orthorhombic Nb-Ru-Al compound NbRu<sub>4</sub>Al<sub>3</sub> in Cmmm, no. 65, +1.6% biaxial strain in the (100) plane; LDA; N(E) within ~0.2 eV of E<sub>F</sub>: 0.510 states/eV per atom